When a surface Zr atom (bonded to 6 O, and to F of the adsorbate; 1.3 Å below the adsorbate-free surface's top heavy atom) beside reacted SiMe3F (split into C3H9Si (on O) and F (on Zr)) on bare monoclinic ZrO2(-111) (coverage 0.75 per nm²) is calculated with HSE06 ΔSCF on r²SCAN+rVV10 geometries (remark: its lab check passed, but had no case like this; its calibration, in a metal, may not carry over; other products may be lower; less sure for a transition metal in a compound), the Zr 3d5/2 binding energy (referenced to the vacuum level of the adsorbate-free surface, calibrated to one measured line) is 186.89 eV.